DFT results

compound  case  functional  remark  result
aqueous-phase silicon–nitrogen bond scission by HF2⁻ in silicon oxynitride modeled as the Si(OSiH3)(NH2)2-NHSiH3 cluster  3 further explicit waters, etchant at 1 mol/L, associative path  B3LYP-D4/C-PCM  this method missed its lab check; probably overstates the barrier, as another protonated group would leave first; ωB97M-V's Si-N barriers are far below those from measured etch rates  Gibbs free energy increase at 25 °C between the two points that define the ωB97M-V barrier 72.7 kJ/mol
amorphous indium gallium zinc oxide with an atomic ratio of In:Ga:Zn = 1:2:1  Zn atom (bonded to 5 O; 3.06 Å from the defect) at interstitial H (charge -1; as H on metal; nearest metals Zn at 1.7 Å, Ga at 1.9 Å, Ga at 2.5 Å, Ga at 2.8 Å and Zn at 3.1 Å)  LAK on r2SCAN geometries  such values missed their lab check; a learned potential made the glass; usually not the lowest form at this charge; includes a lasting rearrangement of the glass  C_Q(⁶⁷Zn) -19.0 MHz